Calculated properties

α-cristobalite SiO2 (101) with silanol number αOH = 4.9 nm⁻² (single silanols), surface O atom (bonded to Si, and to Sb of the adsorbate; 0.4 Å below the adsorbate-free surface's top heavy atom) beside the adsorbed product of the step O-SbI2* + H2O → O-SbI(OH)* + HI (earlier: SbI3 binds at O-H and loses I as HI), surface coverage 0.61 nm⁻² by HSE06 ΔSCF on r2SCAN+rVV10 geometries (remark: its lab check passed, but had no case like this; the product may have lower forms; less sure, as electrons probably drifted into a level that the hole pulls down) → O 1s binding energy (referenced to the vacuum level of the adsorbate-free surface, calibrated to one measured line) 537.31 eV, O 1s CLS relative to the substrate component -0.64 eV
hydroxylated monoclinic HfO2(001), with 7.6 bridging OH per nm², surface O atom (bonded to H and 2 Hf, and to Ti of the adsorbate; 0.1 Å above the adsorbate-free surface's top heavy atom) beside the adsorbed product of the step O-H* + Ti(OiPr)4 → O-Ti(OiPr)3* + iPrOH, coverage 0.95 per nm² by HSE06 ΔSCF on r2SCAN+rVV10 geometries (remark: its lab check passed, but had no case like this; the product may have lower forms) → O 1s binding energy (referenced to the vacuum level of the adsorbate-free surface, calibrated to one measured line) 537.27 eV, O 1s CLS relative to the substrate component 1.96 eV